Calculated properties

Calculations on La6CrGe2S14 (P1) with r²SCAN yield an average volume of lanthanum atoms by Bader partitioning of 20.8 Å3, an average volume of chromium atoms by Bader partitioning of 11.7 Å3, an average volume of germanium atoms by Bader partitioning of 12.1 Å3 and an average volume of sulfur atoms by Bader partitioning of 27.5 Å3.
Calculations on calcium scandium germanate garnet with r²SCAN yield a rigidity modulus of 70.8 GPa, a Young's modulus of 180 GPa, a Poisson's ratio of 0.27, a theoretical density of 4.21 g/cm3, a bulk modulus B of 131 GPa and a Ranganathan–Ostoja-Starzewski anisotropy index of 0.06.
With r2SCAN+SOC, we obtain for La12Co6Te (Im-3) an orbital moment of La for a-axis magnetisation of -0.004 Bohr magnetons, an orbital moment of Co for a-axis magnetisation of 0.037 Bohr magnetons, a μ_orb of La (spins ∥ c) of -0.002 Bohr magnetons and a μ_orb of Co (spins ∥ c) of 0.041 Bohr magnetons.
With r²SCAN, we obtain for MgZnRhO4 (Imma) a Vzz at the Mg nucleus of 0.76 ×10²¹ V/m², an EFG asymmetry parameter η at the Mg site of 0.13, a Mg quadrupolar coupling constant CQ (absolute value) of 3.65 MHz, a highest-frequency Mg NQR line of 1.09 MHz, a Vzz at the Zn nucleus of -2.93 ×10²¹ V/m² and an EFG asymmetry parameter η at the Zn site of 0.71.
With r2SCAN shifted to the HSE06 gap+SOC, we obtain for FrPbAs (R3m) a refractive index at 589 nm (E ⊥ c) of 3.81 and a refractive index along the c axis at 589 nm of 3.22.
With r2SCAN+rVV10, we obtain for C18H15Cl2NO3 (P-1) an energy separation between the two highest valence bands of 0.12 eV.
Calculations on AcMgIO6 (P312) with r2SCAN shifted to the HSE06 gap yield a direct optical absorption onset E_onset at 1 μm⁻¹ of 5.29 eV, a calculated excess of the optical onset over the energy gap of 0.73 eV, a direct optical absorption onset E_onset at 10 μm⁻¹ of 5.61 eV, a direct contribution to the absorption coefficient at 589 nm of 0.00 per μm and an ideal solar cell efficiency η (thickness L = 0.5 μm, direct absorption) of 0.0 %.
Calculations on Ag2GeSiTe4 (Fmm2) with r2SCAN+rVV10 yield a cell volume per atom of 30 A^3/atom.
Calculations on Ba2AgAuP2 (P-6m2) with r2SCAN+rVV10 yield a Vzz at the Ba nucleus of -4.37 ×10²¹ V/m², an EFG asymmetry parameter η at the Ba site of 0.00, a Ba quadrupolar coupling constant CQ (absolute value) of 24.9 MHz, a highest-frequency Ba NQR line of 12.5 MHz, a Vzz at the Ag nucleus of 25.6 ×10²¹ V/m² and an EFG asymmetry parameter η at the Ag site of 0.00.
Calculations on Ba2Zn15Al2 (R-3m) with r²SCAN yield a cell volume per atom of 18 A^3/atom.
Calculations on Ti3VC3 (Cmcm) with r²SCAN yield a Bader partial charge averaged over Ti sites of 1.63 e, a Bader partial charge averaged over V sites of 0.91 e and a Bader partial charge averaged over C sites of -1.93 e.
With r2SCAN+rVV10, we obtain for Tl2CeCu2Se4 (C2/m) an average volume of thallium atoms by Bader partitioning of 29.9 Å3, an average volume of cerium atoms by Bader partitioning of 19.1 Å3, an average volume of copper atoms by Bader partitioning of 13.8 Å3 and an average volume of selenium atoms by Bader partitioning of 29.0 Å3.
With r²SCAN, we obtain for HfTa4Mo (C2/m) a (ρλ)_max (worst transport axis) of 9.43 ×10⁻¹⁶ Ω m².
With r²SCAN, we obtain for Y2MgZn (P4/mmm) a first-neighbor distance r(Y–Zn) of 3.08 angstrom and a first-neighbor distance r(Y–Mg) of 3.33 angstrom.
With r²SCAN, we obtain for CaAu2GaAl (P4/nmm) an ε2 at 0.5 eV excluding the intraband (Drude) term of 90, an ε2 at 0.75 eV excluding the intraband (Drude) term of 70, an ε2 at 1 eV excluding the intraband (Drude) term of 48, an ε2 at 1.25 eV excluding the intraband (Drude) term of 30, an ε2 at 1.5 eV excluding the intraband (Drude) term of 22 and an ε2 at 2 eV excluding the intraband (Drude) term of 14.
With r2SCAN+U+rVV10, we obtain for RbFe2Cl6 (C2) a cell volume per atom of 31 A^3/atom.